Calculated properties

## Ba2SrHf3O9 (space group Amm2), on the lattice of Ba2SrTi3O9
vdW-DF-cx results
remark: doubtful
hole effective mass (harmonic mean over directions): 1.155 m0